{"compound": "a-InGaZnO4 at a low density of 5.53 g/cm³", "system": "In atom (bonded to 6 O at 2.11 to 2.40 Å), quenched structure 4, no defects", "method": "HSE06 on r2SCAN geometries", "remark": "such values missed their lab check, which had only other elements; a learned potential made the glass", "¹¹⁵In nuclear quadrupole coupling constant (C_Q) [MHz]": 230}